Calculated properties

With RPBE ΔSCF on r2SCAN+rVV10 geometries, we obtain for a surface Ir atom (bonded to 9 Ir, and to O of the adsorbate; 1.2 Å below the adsorbate-free surface's top heavy atom; one of 2 alike) beside reacted O3 (split into O2 (on Ir) and O (on Ir)) on Ir(111), with a quarter layer of O in fcc hollows (2×2) (coverage 0.98 per nm²) (remark: other products may be lower) a core-level Ir 4f7/2 binding energy (from the Fermi level, calibrated to one measured line) of 60.49 eV and a core-level Ir 4f7/2 binding-energy shift (relative to the substrate's own line) of -0.32 eV.